Al(C2H5)Br–Br bond-breaking step Al(C2H5)Br2* → Al(C2H5)Br* + Br* on Al-terminated D023-ZrAl3(110) / r²SCAN+rVV10//rev-vdW-DF2 (remark: this method puts whole depositions too far uphill) / ΔE of reaction with adsorbates at infinite separation -0.08 eV